Simulation summary

formula  space group  case  measured  functional  remark  theoretical min. direct gap [eV]
sodium β-alumina (NaAl11O17)  -  -  band gap 6.0 eV (β-alumina)  r2SCAN+D3  -  5.49
triclinic BaZnP2O7  P-1  -  -  B3LYP  -  6.56
cubic CeOs4P12  Im-3  -  optical gap 0.3 eV (filled skutterudite, optical)  optB86b-vdW  -  0.24
chalcopyrite ZnSnAs2  -  -  band gap 0.7 eV  HSEsol  -  0.73
monoclinic Ag2MoI4O14  C2/c  on the r2SCAN structure  -  an optimally tuned hybrid with spin-orbit coupling  -  4.67
Li2In2GeS6  Cc  -  band gap 3.45 eV  PBE  -  2.02
half-Heusler HoNiSb  -  -  -  rVV10  4f levels left out  1.11
monoclinic Ba2V4Te3O18  C2/c  -  -  PBE+U  -  2.91
Ba4Ga4SnSe12  P-421c  -  band gap 2.16 eV (tetragonal)  PBE+D3  -  1.41
pseudowollastonite-type SrSiO3  -  -  -  PBE0  -  7.22
tetragonal Na3WO4Cl  P4/nmm  -  -  r2SCAN0  -  7.48
CsOH  Cmc21  -  -  revTPSS  -  4.11